Simulation summary

When threefold-coordinated F in 4.6 nm HfO2 on 1.6 nm SiO2 with a +0.2 V dipole is calculated with VASP (HSE06 single points, Freysoldt), the binding energy E_bind is 0.000 eV, the base-10 logarithm of the threshold voltage drift in millivolts is -0.0769, the log10 of the gate leakage J_leak in A cm⁻² is -6.05 and the base-10 logarithm of the telegraph noise in µV is 2.55.